First-principles data

Ta2AsP [P-6m2], (11-20) surface, 8.3 Å film | DFT (PBEsol) | surface energy per unit area 2.56 J/m^2